Calculated properties

With DFT-r2SCAN, we obtain for cubic InMgScY in F-43m a net magnetization of 0.0 μB per atom.

With r2SCAN+U+rVV10, we obtain for brucite-type NiO2H2 a net magnetization of 0.0 μB per atom.

Calculations on MnGa2Se4 in I-42m with DFT-r2SCAN yield a net magnetization of 0.0 μB per atom.

Calculations on hexagonal Sn3La5Br in P63/mcm with DFT-r2SCAN yield a net magnetization of 0.2 μB per atom.

With r2SCAN+rVV10, we obtain for monoclinic MnAcCsTe3 in P21/m a net magnetization of 0.0 μB per atom.

Calculations on Hf2Co3Ga in P63/mmc with DFT-r2SCAN yield a net magnetization of 0.0 μB per atom.

Calculations on monoclinic GaFeMn2N in C2/m with DFT-r2SCAN yield a net magnetization of 0.0 μB per atom.

Calculations on rhombohedral Eu3As2S8 in R-3c with r2SCAN+rVV10 yield a net magnetization of 0.0 μB per atom.